| crystal | space group | system | method | remark | result |
|---|---|---|---|---|---|
| Ru(0001) surface covered by disordered RuO2 with 3.8 OH/nm² (Ru native-oxide model) | - | inhibitor layer of (dimethylamino)trimethylsilane (bound by SiMe3(NMe2) + H* → SiC3H9* + C2H7N), 1.57 nm² supercell | r²SCAN+rVV10 | this method missed its lab check on layers' densities and losses; one patch of a glass that a learned potential made | reaction energy per added molecule (from 0 to 0.6 per nm²) -1.12 eV; reaction energy per added molecule (from 0.6 to 1.3 per nm²) -1.12 eV; reaction energy per added molecule (from 1.3 to 1.9 per nm²) -0.98 eV; reaction energy per added molecule (from 1.9 to 2.5 per nm²) -0.50 eV; reaction energy per added molecule (from 2.5 to 3.2 per nm²) 0.48 eV |
| gas-phase dissociative electron attachment e⁻ + Ir(CNMe) → Ir + CNMe⁻ (as loosely held pieces) | - | CNMe: methyl isocyanide | ωB97M-V//ωB97X-D3(BJ) | not checked against measurements | thermochemical threshold energy at 0 K 2.75 eV |
| the transition state of the gas-phase ligand exchange AlF3 + SiH2Cl2 → AlClF2 + SiH2ClF | - | singlet path | ωB97X-D3(BJ) | - | Si-F distance (forming bond) 1.85 Å; Si-F Mayer bond order (forming bond) 0.56 |
| pristine Rh(111) | - | C atom (in C2H5S; bonded to 3 H and C) of reacted EtSH (split into C2H5S (on Rh) and H (on Rh)), adsorption density 1.01 nm⁻² | PBEsol ΔSCF on r²SCAN+rVV10 geometries | its lab check passed, but had no case like this; other products may be lower | core-level C 1s binding energy (from the Fermi level, calibrated to one measured line) 284.80 eV |
| Al(N(CH3)2)2F adsorbed on Al-terminated Al3Ti(110) | - | - | detailed balance with unit sticking on RPBE//rev-vdW-DF2 | the same calculation in rev-vdW-DF2 missed its lab check on binding energies | log10 of the desorption rate constant in s⁻¹ (200 °C) 5.5; log10 of the desorption rate constant in s⁻¹ (300 °C) 8.0; log10 of the desorption rate constant in s⁻¹ (400 °C) 9.7 |
| gas-phase ion-pair formation e⁻ + GeHMeCl → GeHMe⁺ + Cl⁻ + e⁻ | - | - | ωB97M-V//ωB97X-D3(BJ) | not checked against measurements | thermochemical threshold energy at 0 K 7.82 eV |
| zinc monoxide | P63mc, #186 | (0001) I1 intrinsic stacking fault, hole concentration 2×10²⁰ cm⁻³ | LDA on r²SCAN geometries | not checked against measurements | fault energy 25.7 mJ/m² |
| single Cu adatom on monolayer MoS2 under 3% of biaxial tension | - | - | HSE06+D3(BJ)//r²SCAN+rVV10 | the same calculation in r2SCAN+rVV10 missed its lab check on metal adatoms; the program warned about an electronic state | adsorption energy from the free atom (negative if bound) -1.866 eV |
| Hf0.5Zr0.5O2:Sr (Pca2₁, 9.38% cation-site substitution, 4.69% of O sites vacant for charge balance) | - | zero pressure, one Zr15Hf14Sr3O61 SQS | DFT (r2SCAN) | not checked against measurements | lattice constant a 5.287 Å; lattice constant b 5.105 Å; lattice constant c 5.161 Å |
| dimerized Si(100) (2×1) with a monolayer of F, one on each dimer atom | - | surface F atom (bonded to B of the adsorbate; 0.5 Å above the adsorbate-free surface's top heavy atom) beside reacted BCl3 (split into BCl2F (with F from the slab, with no bond to the surface) and Cl (on Si)), adsorption density 0.85 nm⁻² | HSE06 ΔSCF on r²SCAN+rVV10 geometries | its lab check passed, but had no case like this; other products may be lower | core-level F 1s binding energy (from the vacuum level of the adsorbate-free surface, calibrated to one measured line) 692.97 eV |
| the aqueous cleavage of the Sb-O bond of Sb(OH)2-OSb(OH)2 (a cluster model of the native oxide of a III-V compound of Sb) by water | - | 3 further explicit waters, in pure water, an alternative to the lowest path found, associative path | r²SCAN-D4/SMD//B3LYP-D4 | this method missed its lab check; rough, as a constrained structure stands in for a saddle | Gibbs energy barrier at 25 °C (largest rise from the reactants or any minimum reached first) 58.9 kJ/mol |
| the reaction CH3C(C)CHC(C)C* → CH3C(C)CHCC* + C* on Ru(0001) | - | - | optB88-vdW//rev-vdW-DF2 | the same calculation in rev-vdW-DF2 missed its lab check | activation barrier from the adsorbed reactant 0.90 eV |
| amorphous multicomponent oxide with In, Ga and Zn cations in a mole ratio of 1:3:6 | - | O atom (bonded to 1 Ga and 2 Zn; 3.24 Å from the defect) at interstitial H (charge +1; as a hydroxyl; nearest metals Zn at 2.5 Å, Zn at 2.5 Å, Zn at 2.5 Å, In at 2.6 Å and Zn at 3.1 Å) | LAK on r²SCAN geometries | such values missed their lab check; a learned potential made the glass | quadrupole coupling C_Q of ¹⁷O 4.87 MHz |
| initially bare (110)-oriented rutile TiO2 after a surface uptake of 0.9 × 10¹⁴ HCl/cm² | - | 1.15 nm² surface cell | r²SCAN+rVV10 | sensitive to the slab's thickness | shift of the vacuum level from the unmodified surface (against the potential deep in the slab) 0.14 eV |
| reaction of SiCl4 with (CH3)3CNH2 to form SiCl3NHC(CH3)3 and HCl in the gas phase | - | - | ωB97X-D3(BJ) | - | reaction entropy at 298 K and 1 bar -11.9 J/(mol K); zero-point contribution to the reaction enthalpy -11.2 kJ/mol |
| amorphous InGaZnO4 | - | In atom (bonded to 5 O; 3.30 Å from the defect) at interstitial H (charge -1; as H on metal; nearest metals In at 1.8 Å, In at 2.0 Å, Ga at 3.0 Å, Ga at 3.0 Å and In at 3.1 Å) | HSE06 on r²SCAN geometries | such values missed their lab check, which had only other elements; a learned potential made the glass; usually not the lowest form at this charge; includes a lasting rearrangement of the glass | quadrupole coupling C_Q of ¹¹⁵In -263 MHz |
| a 6-atom Sn cluster on W(110) | - | lowest form found, unreacted with the surface | RPBE | the same calculation in r2SCAN+rVV10 missed its lab check; a larger cell may hold a lower, longer shape | binding energy per atom against isolated adatoms (positive if bound) 0.09 eV; energy to detach one atom as an isolated adatom 0.02 eV; binding energy per atom against free atoms (positive if bound) 3.98 eV; energy to split into adsorbed clusters of 4 and 2 atoms -0.18 eV; energy to split into adsorbed clusters of 3 and 3 atoms -0.16 eV |
| decomposition of chemisorbed or physisorbed CH2CHCHC to surface-bound CHCHCHC and H on Al/Ni-terminated NiAl(110) | - | - | r²SCAN+rVV10//rev-vdW-DF2 | not checked against measurements | reaction energy (each species adsorbed separately) -0.18 eV |
| a-SiO2 with 4.1 surface OH sites per nm² | - | band of the bend of OH bonded to Si (mixed with the Si-O stretch of OH bonded to Si; motion of the slab's own bonds; the 3rd highest in wavenumber of 3 such; one mode per cell) at the reacting site after the step O-H* + SiH3(NiPr2) → O-SiH3* + HNiPr2, cell area 1.5 nm² | DFT-PBEsol | such values missed their lab check in r2SCAN+rVV10; one small patch, and a learned potential made the glass; the product may have lower forms; less sure, as it couples to atoms that were held | harmonic wavenumber 861 cm-1 |
| MoCl* + H* → Mo* + HCl* on an Si-terminated Mo5Si3(110) slab | - | - | harmonic transition-state theory on rev-vdW-DF2 | this method missed its lab check on barriers; the saddle is mainly another motion than the bond's breaking | log10 of the forward rate constant in s⁻¹ (200 °C, per site at unit coverages) -12.6; log10 of the forward rate constant in s⁻¹ (300 °C, per site at unit coverages) -7.9; log10 of the forward rate constant in s⁻¹ (400 °C, per site at unit coverages) -4.6; log10 of the backward rate constant in s⁻¹ (300 °C, per site at unit coverages) 12.8 |
| bare Cu(111) | - | reaction Ru(EtCp)(dmpd) → Ru(EtCp)* + dmpd* (Ru(EtCp)(dmpd) = (2,4-dimethylpentadienyl)(ethylcyclopentadienyl)ruthenium), 0.88 nm² cell, gas at 10 Pa | transition-state theory on optB88-vdW//r²SCAN+rVV10 | r2SCAN+rVV10 missed its lab check on sticking probabilities; a higher saddle may lie on the way; a structure isn't fully relaxed; crowded by its periodic images; the saddle covers only part of the step; with estimated vibrations | log10 of the rate constant of the reaction from the adsorbed state in s⁻¹ (250 °C) -1.1 |
| aqueous Si–N bond cleavage by HF2⁻ at a Si(NH2)-NH corner site of the Si4(NH)6 cage model of silicon nitride (other corners H-terminated) | - | 3 additional explicit waters, etchant concentration 1 mol/L, associative mechanism, alternative to the lowest-energy path located | ωB97M-V/SMD//B3LYP-D4 | this method missed its lab check; ωB97M-V's Si-N barriers are far below those from measured etch rates | Gibbs energy barrier at 25 °C (largest rise from the reactants or any minimum reached first) 43.2 kJ/mol |
| the gas-phase dissociative electron attachment e⁻ + Ir(acac)(CO)2 → Ir(CO)2⁻ + acac | - | acac: acetylacetonato | r²SCAN-D4//ωB97X-D3(BJ) | not checked against measurements | thermochemical threshold energy at 0 K 2.44 eV |
| unmodified (001) face of monoclinic-phase HfO2 | - | etch step Br2(g) → Br (on 1 Hf and 1 O) + Br (on 2 Hf) (Br2 breaking its Br-Br bond), 1.06 nm² surface cell | HSE06-D3(BJ)//r²SCAN+rVV10 | not checked against measurements; a higher saddle may lie on the way; the saddle covers only a later part of the step; the saddle covers only part of the step; the surface is metastable, as it has a lower form | reverse barrier 0.47 eV |